Computed values

We ran r2SCAN on r2SCAN+rVV10 geometries on a C atom (bonded to 3 H and N; one of 2 alike) of intact adsorbed HNMe2 on adsorbate-free cubic-phase TaN(100) with structural distortion (coverage 0.65 per nm²) (remark: the thin slab distorts; the surface is metastable, as it has a lower form) and found that its Q_Bader of C (ground state) is 0.27 e, its final-state Bader charge of C, including the core-hole charge is -0.82 e, its number of electrons gained by the adsorbate on core-hole formation from Bader analysis, which overestimates the charge transfer is 0.43 and its initial-state C 1s CLS range over like atoms (max − min) is 0.07 eV.
When H interstitial near the polar-face interfaces of SiO2 on 4H-SiC, model 3 (4.9 Å into the 4H-SiC from interface 1, the Si face, (0001), of 4H-SiC against SiO2, bonded to 1 C + 1 Si at charge +1, bonded to 3 Si at charge -1) is calculated with HISS (remark: one site in one model; shallow levels aren't counted), the stable charge state in the p-type limit (E_F at the top of the 4H-SiC valence band) is 1 e and the equilibrium charge state at E_F = E_C in 4H-SiC is -1 e.
When sulfur impurity at the CSL Σ5 (210)[001] symmetric tilt boundary in fcc gold (one solute atom per 0.76 nm²) is calculated with r²SCAN (remark: only its sign was checked against measurements), the change in Griffith work of interfacial separation per solute atom (Rice-Wang, negative if embrittling), solute at the energetically preferred site on either fracture surface is -1.45 eV and the solute-induced change in work of separation, with the solute at its most stable site on either fracture surface is -0.31 J/m2.
When a C atom (bonded to 3 F, and to Si of the surface) of intact adsorbed CF3 on clean NiSi(010) (Pnma setting, b the shortest axis) (coverage 0.89 per nm²) is calculated with PBEsol ΔSCF on r2SCAN+rVV10 geometries (remark: its lab check passed, but had no case like this; the thin slab distorts; the surface is metastable, as it has a lower form; at best metastable, as a reacted form is lower), the E_B(C 1s) (E_F = 0, calibrated to one experimental line) is 290.10 eV.
We ran harmonic transition-state theory on r2SCAN+rVV10//rev-vdW-DF2 on RuO4* dissociation to RuO3* + O* on CH3/Ru(0001) with 5.9 CH3 species/nm² (1.02 nm² cell) (remark: the same calculation in rev-vdW-DF2 missed its lab check on clean surfaces' barriers; an adsorbed state may be short-lived; it may split as it lands; may be too fast, as any rise to the separated fragments isn't counted) and found that its log10 of the forward rate constant in s⁻¹ at 200 °C is 11.5, its log10 of the forward rate constant in s⁻¹ at 300 °C is 11.8 and its log10 of the forward rate constant in s⁻¹ at 400 °C is 11.9.
We ran PBEsol on a defect pair of a scandium vacancy and yttrium incorporated on the scandium sublattice (V_Sc–Y_Sc) in cubic O3Sc2 in Ia-3 (in the lowest form on its migration path) (remark: a rival form or path lies close; not checked against measurements) and found that its relaxation volume at charge -3, Fermi level at the top of the valence band is 16.5 Å³ and its relaxation volume (charge state -3, electron reservoir at the CBM) is 13.6 Å³.
We ran ωB97M-V/C-PCM//B3LYP-D4 on the aqueous-phase attack of the HF2⁻ ion that cleaves the Si–N bond of SiF3-N(SiH3)2 (a cluster representing silicon nitride) (6 further explicit waters, etchant at 1 mol/L, associative path) (remark: this method missed its lab check; rough, as its top isn't a saddle; ωB97M-V's Si-N barriers are far below those from measured etch rates) and found that its activation free energy at 25 °C (largest rise from the reactants or any earlier minimum) is 39.1 kJ/mol and its log10 k (Eyring, per bond, k in s⁻¹, 25 °C, 1 M etchant) is 5.9.
We ran G0W0@ωB97X-D3(BJ)//ωB97X-D3(BJ) on gaseous Zr(OMe)4(SMe2) (name: (dimethyl sulfide)tetramethoxozirconium) (remark: not checked against measurements) and found that its vertical ionization energy from occupied level 1 (counted from the HOMO, degenerate levels as one) is 9.1 eV, its vertical ionization energy from occupied level 2 (counted from the HOMO, degenerate levels as one) is 9.6 eV, its vertical ionization energy from occupied level 3 (counted from the HOMO, degenerate levels as one) is 10.0 eV, its vertical ionization energy from occupied level 4 (counted from the HOMO, degenerate levels as one) is 10.3 eV, its vertical ionization energy from occupied level 5 (counted from the HOMO, degenerate levels as one) is 10.7 eV and its vertical ionization energy from occupied level 6 (counted from the HOMO, degenerate levels as one) is 11.8 eV.